Crystal & Space group & Case & Theory & Remark & Result & measured \\
\hline
W3MoS3Se5 & P3m1 & -2.4% equibiaxial strain in (0001) & PBE+D3(BJ) & - & ε_⊥ (normal to the (0001) plane) 0.888 % & - \\
zinc-blende GaP & F-43m & - & HSE06 hybrid DFT & - & computed minimum direct energy gap 3.090 eV & smallest direct gap = 2.74 eV (gap at the Γ point) \\
Hg2Ca2AsSb & P4mm & - & r2SCAN meta-GGA & doubtful: it includes the strain energy of another functional's geometry & formation energy per atom -0.63 eV atom⁻¹ & - \\
YInN2 & P2_1/m & -1.5% equibiaxial strain in (010) & SevenNet-0+D3(BJ) (machine-learned potential) & - & cell volume per atom 13.4 Å3/atom & - \\